First-principles data

Ca3Sb2I6 in R-3m, No. 166 by DFT-HSE06 → theoretical band gap 1.1 eV
Th6SiP7 in R3, No. 146 by DFT-r2SCAN → theoretical band gap 0.0 eV
KTbTl4Pb2 in P4/mmm, No. 123 by DFT-r2SCAN → density 10.24 g/cm³, states at Fermi level 0.504 per eV per atom
Rb2MgH4 in Pnma, No. 62 by DFT-r2SCAN → electronic permittivity by r2SCAN 2.71
PtBeZn in Cmcm by DFT-r2SCAN → theoretical band gap 0.0 eV
TeSe2 in R-3m by optB86b-vdW → net moment 0.0 μB per atom
Li2PtP in P63/mmc, No. 194, wavelength: 633, thickness: 10 by DFT-r2SCAN → least plasma energy over polarisations 1.56 eV, reflectance at 633 nm 56 %, plasmonic quality −ε1/ε2 at 633 nm 0.69, lightness L* 75, redness a* 5, yellowness b* 6
quartz-type AlAsO4 by DD-r2SCANH with spin-orbit coupling → excess of the least direct gap over the band gap by DD-r2SCANH 0.08 eV